r²SCAN predicts that Cs2AlGaS4 (C2) has a directional harmonic mean hole mass ⟨1/mh*⟩⁻¹ of 2.078 m_e, a polycrystalline shear modulus in the Voigt-Reuss-Hill approximation of 8.35 GPa, a polycrystalline Young's modulus (Hill) of 21.53 GPa, an enthalpy of mixing ΔH_mix from the C2/c end members CsGaS2 and CsAlS2 of 1.749 meV per atom, a νH of 0.289 and a longitudinal sound speed in the polycrystalline material of 2.942 km/s.

rev-vdW-DF2 gives delta-NW(11-20) (4.3 Å film) (remark: doubtful: it includes the strain energy of another functional's geometry) a surface energy of 2.31 J m-2.